α-cristobalite SiO2(101) with 4.9 single silanols per nm², band of the O-H stretch of weakly hydrogen-bonded OH bonded to Hf and Si (one mode per cell) at the reacting site after the step Hf-O-H* + ZrCl4 → Hf-O-ZrCl3* + HCl (earlier: HfCl4 binds at O-H and loses Cl as HCl, then H2O replaces the grafted group's Cl with OH, releasing HCl (three times)), 1.6 nm² cell by GGA-PBEsol (remark: the product may have lower forms) => ⟨d⟩ of the stretching bonds 0.990 Å
Si(110) with adsorbed H covering the rest of the surface, band of the Si-H stretch of SiH bonded to three Si (2 modes per cell) at the reacting site before the step SiH3* → SiH* + H2(g) (at two bonded surface atoms (Si-SiH3 and Si-H)), in-plane cell area of 1.3 nm² by r2SCAN+rVV10 => ⟨d⟩ of the stretching bonds 1.494 Å, bond-projected interatomic force constant in Cartesian coordinates 15.8 eV/Å²